Computed values

[BLYP] Ge3N4 (P31c), neutral N vacancy (site 2 of 4), 28-atom cell (remark: doubtful): net spin magnetisation per cell = 0.407 μ_B, largest atomic spin magnetic moment = 0.020 μ_B
[PBEsol] Sc4AlN5 (C2/m), neutral Sc vacancy (site 1 of 2), 30-atom cell (remark: doubtful): net spin magnetisation per cell = 1.024 μ_B
[PBE+D3(BJ)] SiSSe (P3m1), gallium substituting for silicon, 1/9 substitution (remark: doubtful: the moment doesn't fit the electron count, so bands are partly filled on this k-mesh): net spin magnetisation per cell = 0.769 μ_B, largest atomic spin magnetic moment = 0.087 μ_B
[PBE+D3(BJ)] In2Ga2Se3Te (P3m1), Sb substituting for Se (site 1 of 3), 1 in 12 (remark: doubtful): net spin magnetisation per cell = 0.214 μ_B, largest atomic spin magnetic moment = 0.044 μ_B
[PBE] cadmium zinc sulfide Cd₂ZnS₃ (P3m1), manganese substituting for zinc, 1/4 substitution: net spin magnetisation per cell = 5 μ_B, largest atomic spin magnetic moment = 4.169 μ_B
[PBEsol] Ga₂Al₂GeO₈ (Cm), neutral gallium vacancy (4-fold site), 26-atom simulation cell: net spin magnetisation per cell = 3 μ_B, largest atomic spin magnetic moment = 0.579 μ_B
[PBEsol] chalcopyrite AgGaTe₂, tin substituting for gallium, 1/8 substitution (remark: doubtful): net spin magnetisation per cell = 0.497 μ_B, largest atomic spin magnetic moment = 0.059 μ_B
[PBE] Sc₂AsPO₈ (I4̄m2), neutral scandium vacancy (site 1 of 2), 36-atom simulation cell: net spin magnetisation per cell = 2.999 μ_B, largest atomic spin magnetic moment = 0.350 μ_B
[r2SCAN] KYOS (Pmm2), neutral yttrium on the potassium site, 32-atom simulation cell: net spin magnetisation per cell = 0.000 μ_B, largest atomic spin magnetic moment = 0.002 μ_B
[PBE] Mg4SSeTe2 (Pm), P substituting for Se, 1 in 4 (remark: doubtful): net spin magnetisation per cell = 0.446 μ_B, largest atomic spin magnetic moment = 0.091 μ_B
[PBE+D3(BJ)] ordered SnS₁.₂₅Se₀.₇₅ (P1), phosphorus substituting for sulfur (site 5 of 5), 1/10 substitution: net spin magnetisation per cell = 1 μ_B, largest atomic spin magnetic moment = 0.268 μ_B
[PBE] Sc2InN3 (P-3m1), neutral Sc vacancy, 24-atom cell (remark: doubtful: the moment doesn't fit the electron count, so bands are partly filled on this k-mesh): net spin magnetisation per cell = 1.456 μ_B, largest atomic spin magnetic moment = 0.301 μ_B
[PBEsol] Mg₃NF₃ (Pm3̄m), neutral nitrogen vacancy, 28-atom simulation cell (remark: doubtful): net spin magnetisation per cell = 0.500 μ_B, largest atomic spin magnetic moment = 0.010 μ_B
[rev-vdW-DF2] hafnium titanium sulfide Hf₂TiS₆ (C2/m), neutral hafnium vacancy, 27-atom simulation cell (remark: doubtful: the moment doesn't fit the electron count, so bands are partly filled on this k-mesh): net spin magnetisation per cell = 0.649 μ_B, largest atomic spin magnetic moment = 0.121 μ_B
[LDA] Ruddlesden–Popper Sr₃Ti₂O₇, lanthanum substituting for strontium (12-fold site), 1/6 substitution (remark: doubtful: the moment doesn't fit the electron count, so bands are partly filled on this k-mesh): net spin magnetisation per cell = 0.502 μ_B, largest atomic spin magnetic moment = 0.107 μ_B
[PBEsol] ordered Ga₀.₅Al₀.₅N (P4/mmm), neutral gallium vacancy, +0.8% biaxial strain in the (001) plane, 32-atom supercell (remark: doubtful: the moment doesn't fit the electron count, so bands are partly filled on this k-mesh): net spin magnetisation per cell = 1.265 μ_B, largest atomic spin magnetic moment = 0.090 μ_B
[HSE06] ordered In₀.₅Ga₀.₅P₀.₅As₀.₅ (P3m1), neutral indium vacancy (next to 4 As), 32-atom simulation cell (remark: doubtful): net spin magnetisation per cell = 0.500 μ_B, largest atomic spin magnetic moment = 0.062 μ_B
[r2SCAN0] CuAu-ordered Ga2AsSb (P-4m2), neutral Ga-on-Sb antisite, under +2.4% of biaxial strain in the (001) plane, 32-atom cell (remark: doubtful): net spin magnetisation per cell = 0.247 μ_B, largest atomic spin magnetic moment = 0.033 μ_B
[r2SCAN+D3(BJ)-ATM] Ga4TeSSe2 (P3m1), I substituting for S, 1 in 4 (remark: doubtful): net spin magnetisation per cell = 0.111 μ_B, largest atomic spin magnetic moment = 0.005 μ_B
[PBEsol] wurtzite MgTe (P6₃mc), neutral interstitial hydrogen atom, 36-atom simulation cell: net spin magnetisation per cell = 1 μ_B, largest atomic spin magnetic moment = 0.228 μ_B
[PBE] CuPt-type In₀.₅Ga₀.₅P, neutral indium vacancy, +1.5% biaxial strain in the (0001) plane (cubic {111}), 28-atom supercell (remark: doubtful: the moment doesn't fit the electron count, so bands are partly filled on this k-mesh): net spin magnetisation per cell = 0.792 μ_B, largest atomic spin magnetic moment = 0.283 μ_B
[PBE] ordered Na₀.₅Li₀.₅NbO₃ (R3), mercury substituting for lithium, 1/4 substitution: net spin magnetisation per cell = 1 μ_B, largest atomic spin magnetic moment = 0.237 μ_B
[PBEsol] barium zirconium tin oxide Ba₂ZrSnO₆ (Fm3̄m), niobium substituting for tin, 1/4 substitution (remark: doubtful): net spin magnetisation per cell = 0.333 μ_B, largest atomic spin magnetic moment = 0.115 μ_B
[r2SCAN] ordered Sc₀.₈₇₅Al₀.₁₂₅N (C2/m), neutral scandium vacancy (site 1 of 4), 32-atom simulation cell (remark: doubtful: the moment doesn't fit the electron count, so bands are partly filled on this k-mesh): net spin magnetisation per cell = 1.272 μ_B, largest atomic spin magnetic moment = 0.244 μ_B